Calculated properties

Crystal  System  Theory  Shortest non-bonded adsorbate F to surface Ta distance [Å]
octafluorocyclobutane adsorbed on bare Ta(110)  coverage 0.81 per nm², intact  r²SCAN+rVV10  3.29